Simulation summary

* amorphous-phase InGaZnO4, In atom (with a share of the trapped electrons; neighbours O at 2.13, 2.16 and 2.18 Å; nearest metal In at 2.80 Å; 3.43 Å from the defect) at interstitial H (charge -1; as a hydroxyl; nearest metals Zn at 2.2 Å, Ga at 2.4 Å, Ga at 2.6 Å, In at 2.7 Å and Ga at 3.1 Å): HSE06 on r2SCAN geometries (remark: such values missed their lab check, which had only other elements; a learned potential made the glass; the structure isn't a minimum in HSE06; metals trap two of the electrons, and in HSE06 such forms are almost never as stable as charge +1; includes a lasting rearrangement of the glass) ¹¹⁵In quadrupolar coupling constant C_Q -280 MHz, EFG tensor asymmetry 0.81